Computed values

rev-vdW-DF2//r²SCAN+rVV10 predicts that Mo(CO)6 adsorbed on a full inhibitor layer of octylphosphonic acid (bound by OctPO3H2 → PC8H18O3* + ½ H2; 5.4 per nm²), less one molecule per cell, on bare W(110) (1.48 nm² cell) (remark: not checked against measurements; includes a rearrangement of the surface; the reference layer relaxed to a lower form) has a non-dissociative adsorption energy (negative if bound) of -0.42 eV.

r²SCAN+rVV10 predicts that (cyclopentadienyl)tris(dimethylamido)hafnium adsorbed on a full inhibitor layer of methanesulfonic acid (bound by MeSO3H + OH* → CH3SO3* + H2O; 3.4 per nm²), less one molecule per cell, on a-SiO2 (4.1 OH/nm²) (1.45 nm² surface unit cell) (remark: not checked against measurements; one patch of a glass that a learned potential made; the slab has a lower form) has a non-dissociative adsorption energy (negative if bound) of -0.76 eV.

rev-vdW-DF2//r²SCAN+rVV10 gives MoCl5 adsorbed on a full inhibitor layer of butanethiol (bound by BuSH + OH* → C4H9S* + H2O; 5.6 per nm²), less one molecule per cell, on Cu2O(100) with bridging OH at an areal density of 5.6/nm², standing in for copper's native oxide (1.43 nm² surface unit cell) (remark: not checked against measurements) a non-dissociative adsorption energy (negative if bound) of -0.93 eV.

r²SCAN+rVV10 gives tetrakis(dimethylamido)hafnium adsorbed on a full inhibitor layer of aniline (bound by aniline → C6H6N* + ½ H2; 2.0 per nm²) on clean (0001) surface of cobalt (1.47 nm² surface unit cell) (remark: not checked against measurements; the inhibitors move aside, over an unknown barrier) a non-dissociative adsorption energy (negative if bound) of -0.87 eV.

r²SCAN+rVV10 predicts that Mo(CO)6 adsorbed on a-Ta2O5 (4.7 OH/nm²) (1.27 nm² surface unit cell) (remark: not checked against measurements; one patch of a glass that a learned potential made; the slab has a lower form) has a non-dissociative adsorption energy (negative if bound) of -0.81 eV.

optB88-vdW//r²SCAN+rVV10 gives (1-ethyl-1,4-cyclohexadiene)(ethylbenzene)ruthenium adsorbed on a full inhibitor layer of butanal (bound by butanal → C4H7O* + ½ H2; 3.8 per nm²) on bare Ru(0001) (1.57 nm² cell) (remark: not checked against measurements) a non-dissociative adsorption energy (negative if bound) of -1.09 eV.

r²SCAN+rVV10 predicts that bis(ethylcyclopentadienyl)ruthenium adsorbed on NH-terminated TiN(111) (a full NH monolayer on the sites of the next N layer) (0.93 nm² surface unit cell) (remark: not checked against measurements) has a non-dissociative adsorption energy (negative if bound) of -1.01 eV.

HSE06-D3(BJ)//r²SCAN+rVV10 gives H2 adsorbed on β-Si3N4(0001) with 6.0 OH and 6.0 NH per nm², carrying the product of Ru(dmbd)(CO)3 → Ru(dmbd)(CO)2* + CO (1.50 nm² surface unit cell) (remark: not checked against measurements; the slab has a lower form) a non-dissociative adsorption energy (negative if bound) of -0.10 eV.

r²SCAN+rVV10 predicts that bis(cyclopentadienyl)cobalt adsorbed on a full inhibitor layer of butanethiol (bound by BuSH → C4H9S* + ½ H2; 6.1 per nm²) on clean (111) surface of copper (1.48 nm² surface unit cell) (remark: not checked against measurements) has a non-dissociative adsorption energy (negative if bound) of -0.33 eV.

HSE06-D3(BJ)//r²SCAN+rVV10 gives Mo(CO)6 adsorbed on a full inhibitor layer of hexanethiol (bound by HexSH + OH* → C6H13S* + H2O; 4.5 per nm²), less one molecule per cell, on amorphous Al2O3 with 7.2 OH per nm² (1.11 nm² cell) (remark: not checked against measurements; one patch of a glass that a learned potential made; the slab has a lower form) a non-dissociative adsorption energy (negative if bound) of -0.58 eV.

RPBE//r²SCAN+rVV10 predicts that acetic acid adsorbed on clean (110) surface of molybdenum (1.12 nm² surface unit cell) (remark: not checked against measurements; the adsorbed molecule has a nearly broken bond) has a non-dissociative adsorption energy (negative if bound) of -0.49 eV.

rev-vdW-DF2//r²SCAN+rVV10 gives bis(ethylcyclopentadienyl)ruthenium adsorbed on a full inhibitor layer of bis(dimethylamino)dimethylsilane (bound by SiMe2(NMe2)2 + H* → SiC4H12N* + C2H7N; 2.3 per nm²) on hydroxylated m-ZrO2(-111) surface (4.5 bridging OH/nm²) (1.33 nm² surface unit cell) (remark: not checked against measurements; the reference layer relaxed to a lower form) a non-dissociative adsorption energy (negative if bound) of -0.53 eV.